Calculated properties

| Crystal | Space group | System | Method | Remark | Result |
|---|---|---|---|---|---|
| iridium germanide (Ir3Ge7) | Im-3m | +1% uniaxial strain along [001], other dimensions held | DFT-r2SCAN | - | density of states within about 0.4 eV of the Fermi level 0.177 states/eV per atom; energy relative to the unstrained cell 1.357 meV/atom; uniaxial stress, positive in tension 2.846 GPa |
| copper tin oxide (CuSn3O4) | P4mm | +0.8% biaxial strain in the (001) plane | r2SCAN+D3(BJ) | - | lattice constant a 3.833 Å; lattice constant c 8.960 Å; density 6.100 g/cm³; mean distance to the nearest neighbour 2.123 Å; shortest distance from Sn to its first shell of neighbours 2.215 Å; longest distance from Sn to its first shell of neighbours 2.239 Å |
| Au-Cd-Sn compound AuCdSn2 | P-6m2 | P-6m2 order with 75% unlike pairs | PET-OMAD-S (machine-learned potential) | - | energy of formation -0.1 eV per atom |
| Na2Li2TeSe3 | P3m1 | at 0.5 GPa | DFT-PBE | - | change in volume -1.957 % |
| aluminum selenide (AlSe) | C2/m | - | SevenNet-0+D3(BJ) (machine-learned potential) | - | volume 25 Å³ per atom |
| FeTe | - | sheet | MS2 | - | work function 4.3 eV |
| In2O3 | P3121 | +1% biaxial strain in the (11-20) plane | DFT-r2SCAN | doubtful | hole mass (harmonic mean over directions) 2.017 m_e |
| SbFeNi2O6 | R3 | +2% biaxial strain in the (0001) plane, other dimensions held | DFT-PBE | doubtful | net moment 0.5 μB per atom |